According to r2SCAN+rVV10, ordered Sn0.5Ge0.5SSe (P21/m) has a hole effective mass (harmonic mean over directions) of 0.577 m0.
At the AM05 level, ordered Ga0.25Al0.75Sb0.25P0.25As0.5 (Amm2) shows a hole effective mass (harmonic mean over directions) of 0.176 m0 and a mixing energy relative to GaAl3P2As2 and GaAl3Sb2As2 in the Amm2 structure of 12.00 meV/atom.
At the PBEsol level, Y3LuSc4In2N10 (C2) shows a hole effective mass (harmonic mean over directions) of 0.433 m0 and a mixing energy relative to Y2Sc2InN5 and Lu2Sc2InN5 in the C2 structure of 4.794 meV/atom.
According to vdW-DF-cx, PdGeS2Te (C2/m) has a hole effective mass (harmonic mean over directions) of 0.569 m0.
At the HSE06 level, SrTe3 (P-421m) (remark: doubtful) shows a hole effective mass (harmonic mean over directions) of 0.832 m0.
At the rVV10 level, AlPS4 (C2/m) shows a hole effective mass (harmonic mean over directions) of 1.239 m0, a Voigt–Reuss–Hill shear modulus of 19.12 GPa, a Young's modulus E in the Hill approximation of 48.05 GPa and a ν_VRH of 0.257.
According to r2SCAN, Al2Se3 (Cm) has a hole effective mass (harmonic mean over directions) of 0.922 m0.
At the TASK level, Ca2HgBr6 (C2/m) (remark: doubtful) shows a hole effective mass (harmonic mean over directions) of 1.330 m0.
At the r2SCAN level, Cd3Mg3Se5Te (Cm) (remark: doubtful) shows a hole effective mass (harmonic mean over directions) of 0.440 m0.
According to PBEsol, Na2ZnSnSSe3 (Cm) (remark: doubtful: the gap is so narrow that the bands may be inverted) has a hole effective mass (harmonic mean over directions) of 0.879 m0.
According to PBEsol+D3, ordered Rb0.5Li0.5HBr2 (I222) has a hole effective mass (harmonic mean over directions) of 0.931 m0 and a highest Γ-point phonon frequency of the simulation cell of 1188 1/cm.
According to rVV10, a freestanding sheet of MgVI4 (P2/m) (1 layer) has a hole effective mass (harmonic mean over directions) of 2.731 m0 and a maximum spin magnetic moment on a single atom of 2.745 μ_B.
At the optB88-vdW level, a sheet of LaH2I (R-3m) (2 layers) shows a hole effective mass (harmonic mean over directions) of 0.401 m0.
At the SG4 level, BaZrSn2O7 (C2) shows a hole effective mass (harmonic mean over directions) of 2.367 m0.
According to HLE17, ordered Cs0.5Rb0.5BrF (Cmcm) (remark: doubtful) has a hole effective mass (harmonic mean over directions) of 3.810 m0.
At the PBEsol level, KHfO3 (C2/m) (remark: doubtful) shows a hole effective mass (harmonic mean over directions) of 3.033 m0.
At the PBEsol level, RbZnAuTe2 (Cmme) shows a hole effective mass (harmonic mean over directions) of 0.502 m0.
According to TASK, BeZnCuGaS4 (I-4) has a hole effective mass (harmonic mean over directions) of 0.702 m0.
At the r2SCAN level, ordered Mg0.5Zn0.5Sn2O3 (Cm) shows a hole effective mass (harmonic mean over directions) of 0.600 m0.
At the PBEsol+D3(BJ) level, Mg2Zn3S4Se (I-4m2) (remark: doubtful) shows a hole effective mass (harmonic mean over directions) of 0.464 m0.
According to TASK, Mg3HfTiMnN6 (C2) has a hole effective mass (harmonic mean over directions) of 0.603 m0 and a maximum spin magnetic moment on a single atom of 3.238 μ_B.
According to PBEsol, RbTlI2 (R3m) has a hole effective mass (harmonic mean over directions) of 1.647 m0, a Voigt–Reuss–Hill shear modulus of 5.45 GPa, a Young's modulus E in the Hill approximation of 14.47 GPa, an elastic stiffness c11 of 17.92 GPa and an elastic stiffness c12 of 10.57 GPa.
At the rVV10 level, HfSnPtSe6 (R3) (remark: doubtful: the gap is so narrow that the bands may be inverted) shows a hole effective mass (harmonic mean over directions) of 0.336 m0.
According to LDA, SrB2C2 (I4/mcm) has a hole effective mass (harmonic mean over directions) of 0.489 m0.